GGA-PBEsol predicts that the (110) surface of CsAuC2 (P4/mmm) (10.0 Å film) has an ionization potential of 4.5 eV.
HSE12s gives a (0 1 0) slab of Sr$_{2}$ScSbO$_{6}$ (P2$_{1}$/c) (8.5 Å film) an ionization potential of 7.2 eV.
DFT-LDA predicts that a free-standing 2D crystal of Bi$_{2}$Sb$_{2}$S$_{3}$Te$_{3}$ (Pm) (2 layers) has an ionization potential of 5.4 eV.
r²SCAN predicts that a (11$\bar{2}$0) slab of InCdTiCl$_{6}$ (P312) (9.9 Å film) has an ionization potential of 5.4 eV.
r²SCAN predicts that a (1 0 0) slab of KNa$_{2}$VO$_{4}$ (I$\bar{4}$2m) (8.6 Å film) has an ionization potential of 6.4 eV.
HSE gives a (0 1 0) slab of Al$_{2}$AsSb (Pmc2$_{1}$) (7.2 Å film) an ionization potential of 5.2 eV.
HSEsol predicts that a neutral Te vacancy in a sheet of InSiTe3 (30-atom cell) (remark: doubtful) has an ionization potential of 5.6 eV.
HSEsol predicts that a free-standing 2D crystal of PoHgSe$_{2}$ (C2/m) (3 layers) has an ionization potential of 5.4 eV.
rMS-RPBEl predicts that a (10$\bar{1}$1) slab of SrMg$_{2}$P$_{2}$O$_{8}$ (P$\bar{3}$) (3.9 Å film) has an ionization potential of 6.4 eV.
HSE gives a (11$\bar{2}$0) slab of CsMoTeO$_{6}$ (P312) (5.4 Å film) an ionization potential of 5.5 eV.
DFT-LDA predicts that a (0 0 1) slab of pseudobrookite-type Sc$_{2}$TiO$_{5}$ (10.0 Å film) has an ionization potential of 7.6 eV.
r²SCAN gives a (0 1 0) slab of ytterbium(II) bromide (Pnnm) (6.8 Å film) (remark: 4f levels left out) an ionization potential of 7.7 eV.
HSEsol gives a (11$\bar{2}$0) slab of CaMg$_{2}$AsSb (P3m1) (6.7 Å film) an ionization potential of 4.8 eV.
GGA-PBEsol gives a (11$\bar{2}$0) slab of Li$_{2}$MgZnN$_{2}$ (R3m) (6.9 Å film) an ionization potential of 3.2 eV.
HISS predicts that a (010) film of CdGeN2 (about 14 Å thick (on the ordered crystal's own axes), with Zn for the outermost Cd) has an ionization potential of 7.3 eV.
r²SCAN gives a (0 0 1) slab of bismuth oxysulfide (Pnnm) (7.6 Å film) an ionization potential of 5.1 eV.
MS0 gives a (0 1 0) slab of Rb$_{2}$Cd$_{2}$OSe$_{2}$ (C2/m) (10.6 Å film) an ionization potential of 4.7 eV.
DFT-LDA gives a (1 1 0) slab of CoAsO$_{4}$ (Imma) (6.0 Å film) an ionization potential of 6.3 eV.
HSE gives a (11$\bar{2}$0) slab of CaSnTeO$_{6}$ (P312) (7.9 Å film) an ionization potential of 8.0 eV.
r²SCAN predicts that a (0 1 0) slab of SnGeTe$_{2}$ (Cm) (4.3 Å film) has an ionization potential of 4.9 eV.
rev-vdW-DF2 predicts that a (0 1 0) slab of PbCdSn$_{2}$Te$_{4}$ (C2/m) (8.8 Å film) has an ionization potential of 4.7 eV.
LAK gives a (1 1 0) slab of aluminum monoxycarbide (I$\bar{4}$2d) (9.4 Å film) an ionization potential of 5.2 eV.
DFT-LDA predicts that a free-standing 2D crystal of InSbTe$_{3}$ (Pnma) (2 layers) has an ionization potential of 5.1 eV.
r²SCAN predicts that the (100) surface of NaPSe3 (P-1) (5.9 Å film) has an ionization potential of 5.7 eV.